{"formula": "monoclinic NaGeNbO5", "sg": "C2/c", "xc": "DFT-r2SCAN", "electron effective mass [m_e]": 0.99}
{"formula": "monoclinic Cu2Ga2SeS3", "sg": "C2", "xc": "DFT-r2SCAN", "electron effective mass [m_e]": 0.17}
{"formula": "monoclinic Ca2RhSbO6", "sg": "P21/c", "xc": "DFT-r2SCAN", "electron effective mass [m_e]": 1.80}
{"formula": "CmBr2", "sg": "P63/mmc", "xc": "r2SCAN+rVV10", "electron effective mass [m_e]": 2.80}
{"formula": "trigonal RbNiRuBr6", "sg": "P312", "xc": "r2SCAN+U+rVV10", "electron effective mass [m_e]": 24.00}
{"formula": "rhombohedral NdBrF2", "sg": "R-3m", "xc": "r2SCAN+rVV10", "electron effective mass [m_e]": 2.30}
{"formula": "monoclinic KVO2(SeO4)·H2O", "sg": "P21/c", "xc": "DFT-r2SCAN", "electron effective mass [m_e]": 4.40}
{"formula": "Ba2BeSb2", "sg": "Ibam", "xc": "r2SCAN+rVV10", "electron effective mass [m_e]": 0.43}
{"formula": "CaGe2Br6", "sg": "C2/m", "xc": "r2SCAN+rVV10", "electron effective mass [m_e]": 0.55}
{"formula": "monoclinic yttrium sesquioxide", "sg": "P21/m", "xc": "DFT-r2SCAN", "electron effective mass [m_e]": 1.00}
{"formula": "triclinic RbNaNp2Br8", "sg": "P-1", "xc": "r2SCAN+rVV10", "electron effective mass [m_e]": 27.00}
{"formula": "monoclinic Ga4O3(BO3)2", "sg": "C2/m", "xc": "DFT-r2SCAN", "electron effective mass [m_e]": 0.44}
{"formula": "In7GaP8", "sg": "F-43m", "xc": "r2SCAN+rVV10", "electron effective mass [m_e]": 0.10}
{"formula": "monoclinic K2HgCdF6", "sg": "P21/c", "xc": "DFT-r2SCAN", "electron effective mass [m_e]": 0.54}
{"formula": "orthorhombic CuSnIrS4", "sg": "Imma", "xc": "DFT-r2SCAN", "electron effective mass [m_e]": 0.50}
{"formula": "monoclinic Cr2TiO5", "sg": "C2/c", "xc": "r2SCAN+U", "electron effective mass [m_e]": 2.90}
{"formula": "In2Sn2Te5", "sg": "C2/m", "xc": "r2SCAN+rVV10", "electron effective mass [m_e]": 0.28}
{"formula": "orthorhombic BiInS3", "sg": "Ama2", "xc": "r2SCAN+rVV10", "electron effective mass [m_e]": 0.36}
{"formula": "Sm3Fe5O12", "sg": "Ia-3d", "xc": "r2SCAN+U", "electron effective mass [m_e]": 1.10}
{"formula": "monoclinic Ba3Pb(SO4)4", "sg": "Pm", "xc": "DFT-r2SCAN", "electron effective mass [m_e]": 3.10}
{"formula": "Na4Sc3NpS8", "sg": "R-3m", "xc": "DFT-r2SCAN", "electron effective mass [m_e]": 0.77}
{"formula": "monoclinic CrRe2O8", "sg": "C2/m", "xc": "r2SCAN+U+rVV10", "electron effective mass [m_e]": 1.00}
{"formula": "monoclinic NaCr(SeO4)2", "sg": "C2/m", "xc": "DFT-r2SCAN", "electron effective mass [m_e]": 2.30}
{"formula": "Bi2Ge2Se5", "sg": "P-3m1", "xc": "r2SCAN+rVV10", "electron effective mass [m_e]": 0.21}